Simulation summary

Calculations on the Na$_{Si}$ defect in hafnon (HfSiO$_4$) with HSE06 yield a nearest-neighbour Na–O distance, charge state +3 of 2.14 Å, a Na dopant offset from the lattice site at q = +3 of 1.68 Å, a nearest-neighbour Na–O distance, charge state +2 of 2.06 Å, a Na dopant offset from the lattice site at q = +2 of 1.68 Å, a nearest-neighbour Na–O distance, charge state +1 of 1.98 Å and a Na dopant offset from the lattice site at q = +1 of 1.62 Å.